DFT results

Calculations on monoclinic LaMoO4Br (Pc, #7) with r2SCAN yield an elastic constant (C11) of 134 GPa, an elastic constant (C12) of 30.2 GPa, an elastic constant (C13) of 47.5 GPa, an elastic constant (C22) of 101 GPa, an elastic constant (C23) of 63.6 GPa and an elastic constant (C33) of 116 GPa. With r2SCAN, we obtain for hexagonal ordered Hf2CSe0.5S0.5 (P-6m2, #187) an elastic constant (C11) of 322 GPa, an elastic constant (C12) of 87.0 GPa, an elastic constant (C13) of 105 GPa, an elastic constant (C33) of 340 GPa and an elastic constant (C44) of 142 GPa.